When HF adsorbed on bare Cu(100) (coverage 0.99 per nm², intact) is calculated with rev-vdW-DF2 (remark: the same calculation in r2SCAN+rVV10 missed its lab check), the energy of adsorption, negative when adsorption is favorable is -0.18 eV. We ran LAK on r2SCAN geometries on an O atom (bonded to 1 In, 2 Ga and 1 Zn; 2.53 Å from the defect) at an O vacancy holding one H (charge +1; as H on metal; the missing O was bonded to 1 In and 2 Zn; nearest metals Zn at 1.8 Å, In at 2.2 Å, Zn at 2.3 Å, In at 2.8 Å and Ga at 3.1 Å) in melt-quenched amorphous InGaZnO₄ (quench rate 270 K/ps) (remark: such values missed their lab check; a learned potential made the glass; includes a lasting rearrangement of the glass) and found that its ¹⁷O quadrupolar coupling constant C_Q is 1.71 MHz.